r2SCAN gives Ta3Co2OsN (Fd-3m) a modulus of rigidity of 141 GPa and an E-modulus of 363 GPa.

r2SCAN predicts that Li₂Al₂W₃TeO₁₆ (P2) has a modulus of rigidity of 76 GPa and an E-modulus of 196 GPa.

r2SCAN predicts that HfReSi (P-62m) has a modulus of rigidity of 148 GPa and an E-modulus of 365 GPa.

r²SCAN+rVV10 gives Sc₄PbBi₃ (Pm-3m) a modulus of rigidity of 30 GPa and an E-modulus of 77 GPa.

PBEsol predicts that NaMg₄Ta₄WRu₂ (P4/mmm) has a modulus of rigidity of 45 GPa and an E-modulus of 113 GPa.

r2SCAN gives ordered Zr₁.₅Ti₃.₅Si₃ (P-62m) a modulus of rigidity of 99 GPa and an E-modulus of 240 GPa.

r²SCAN+rVV10 predicts that ordered CdTe₀.₇₅S₀.₂₅ (Pmm2) has a modulus of rigidity of 14 GPa and an E-modulus of 38 GPa.

r2SCAN predicts that Ni₂TiAl (Fm-3m) has a modulus of rigidity of 71 GPa and an E-modulus of 189 GPa. As measured, Ni2TiAl (phase not stated) has a Young's modulus of 262.3 GPa (reaction phase in brazed joint, nanoindentation).

r2SCAN gives GeSi₃O (P3) a modulus of rigidity of 58 GPa and an E-modulus of 140 GPa.

r²SCAN+U gives LaBi8Fe7(BO3)16 (R-3) a modulus of rigidity of 60 GPa and an E-modulus of 157 GPa.

r2SCAN predicts that RePt (P63/mmc) has a modulus of rigidity of 154 GPa and an E-modulus of 402 GPa.

r2SCAN predicts that SrZr₄N₆ (P2/m) has a modulus of rigidity of 82 GPa and an E-modulus of 209 GPa.